1. V2Lu3Li5O10 (P-1, No. 2): r2SCAN+U+rVV10 volume 10 Å³ per atom
2. Re3WO8 (P2, No. 3): r2SCAN volume 11 Å³ per atom